Q: What does r2SCAN meta-GGA give for a Ga atom (bonded to 4 O; 2.79 Å from the defect) at interstitial H (charge -1; as H on metal; nearest metals Zn at 1.6 Å, Zn at 1.7 Å, Ga at 2.5 Å, Ga at 2.8 Å and In at 3.5 Å) in InGaZnO<sub>4</sub> with an amorphous structure (remark: not checked against measurements; a learned potential made the glass; usually not the lowest form at this charge; includes a lasting rearrangement of the glass; without the cell's charged background, about 0.2 eV higher per unit of positive charge; with the core hole its sign may differ)?
A: The initial-state gallium 1s core-electron binding energy minus its mean value in the film without defects is 0.35 eV and the initial-state Ga 1s core-level binding energy shift relative to the same atom in the defect-free structure is -0.01 eV.